AlNi$_{4}$Gd(041) slab (space group Cmmm) by DFT-r2SCAN -> surface energy 1.94 J/m2
β1-ZnNi (space group P4/mmm) by DFT-r2SCAN -> shear modulus 70 GPa, Young's modulus 186 GPa